Within LDA, VRu2Ga (Fm-3m) is found to have a density of states within about 0.4 eV of the Fermi energy of 0.362 states/eV per atom.
Within HISS, a monoclinic PtPdTe₄(110) slab (#12) (thickness t = 7.9 Å) is found to have a work function Φ of 4.99 eV.
Within r2SCAN, chlorine replacing selenium (ClSe) (next to 4 Hg) in trigonal Hg₂ZnSe₃ (#156) (1-in-12 replacement) is found to have a calculated energy of the lowest unoccupied state relative to the highest occupied state of 0.000 eV.
a tetragonal TaCu₂Al(110) slab (#123) (thickness t = 10.1 Å) was studied in optB88-vdW, where its work function Φ equals 4.32 eV.
Within PBEsol, MnCo (Pm-3m) is found to have a magnetic moment of 2.00 μB per atom.
Within HSE06, the (100) surface of FrAuSe (Cmcm) (10.9 Å film) is found to have a specific surface energy of 0.13 J m-2.
Neutral antisite titanium on the tantalum sublattice (TiTa) (site 1 of 2) in rhombohedral TiTaC (#160) (24-atom supercell) was studied in r2SCAN+SOC, where its density of states within about 0.4 eV of the Fermi energy equals 0.598 states/eV per atom.
Within PBEsol, a neutral aluminum monovacancy (VAl) in tetragonal YGaAl₂ (#123) (32-atom supercell, referenced to the pure elements) is found to have a formation energy E_f of 1.07 eV.
a hexagonal HfTiGe(101̄0) slab (#189) (thickness t = 6.1 Å) was studied in BEEF-vdW, where its density of states within about 0.2 eV of the Fermi energy equals 1.559 states/eV per atom.
Within HISS, an alpha-calcium fluoride(311) slab (thickness t = 16.3 Å) is found to have a calculated direct gap Eg,dir of 8.603 eV. Experiment gives bulk CaF2 (fluorite, Fm-3m) a smallest direct gap of 11.7 eV (single crystal, Γ15-Γ1 interband transition, above exciton peak, reflection spectra).
trigonal Ti₄CP₂N (#164) was studied in r2SCAN+SOC, where its density of states within about 0.4 eV of the Fermi energy equals 0.407 states/eV per atom.
Within PBEsol+SOC, neutral antisite zinc on the chromium sublattice (ZnCr) in orthorhombic ScZnCrO₄ (#74) (28-atom supercell) (remark: doubtful: the moment doesn't fit the electron count, so bands are partly filled on this k-mesh) is found to have a net μ_spin per cell of 2.475 μB, a maximum local spin moment of 2.601 μB and a largest orbital moment magnitude on any atom of 0.072 μB.
Niobium replacing titanium (NbTi) (site 2 of 2) in tetragonal titanium trialuminide (TiAl₃) (#139) (25% Nb-doped) was studied in PBEsol, where its density of states within about 0.4 eV of the Fermi energy equals 0.324 states/eV per atom.
Arsenic replacing nitrogen (AsN) in cubic ZnN₂O₆ (#205) (1-in-8 replacement) was studied in MACE-MPA-0 (machine-learned potential), where its substitution energy E_sub equals -1.30 eV.
Within r2SCAN+SOC, a tetragonal Sc₂MoSi₂(100) slab (#127) (thickness t = 6.7 Å) is found to have a calculated energy gap of 0.00 eV.
Within PBEsol, a monoclinic AgSnMnTe₃(100) slab (#11) (thickness t = 15.1 Å) is found to have a nearest-neighbor distance averaged over all atoms of 2.756 angstrom, a height difference between the highest and lowest nuclei in the film of 14.74 angstrom and a shortest interatomic distance of 2.676 angstrom.
Within r2SCAN, a hexagonal Pt₂Cu(0001) slab (#194) (thickness t = 13.2 Å) is found to have a calculated energy gap of 0.00 eV.
a tetragonal CoSn₄(100) slab (#125) (thickness t = 12.4 Å) was studied in HSE06 (remark: doubtful), where its density of states within about 0.2 eV of the Fermi energy equals 0.327 states/eV per atom.
monoclinic FePd₃Cu (#12) was studied in EAM (force field), where its compression modulus equals 170 GPa.
C substituting for B (site 2 of 2) in BS2 (P21/c) (1 in 8) was studied in DSH, where its calculated largest gap near EF equals 2.635 eV, its calculated energy of the lowest unoccupied state relative to the highest occupied state equals 2.635 eV, its net μ_spin per cell equals 1 μB and its maximum local spin moment equals 0.243 μB.
Within BEEF-vdW, monoclinic WSnS₂Te₂ (#8) is found to have a density of states within about 0.4 eV of the Fermi energy of 0.423 states/eV per atom.
Within r2SCAN, CuSO4 (P-42c) is found to have a magnetic moment of 0.17 μB per atom.
Within LDA, the (100) surface of K3H2F (Immm) (5.8 Å film) is found to have an E_vac − E_VBM of 3.21 eV.
Within HSE12s, tetragonal Ta₄NbTe₄ (#87) is found to have a calculated energy gap of 0.00 eV.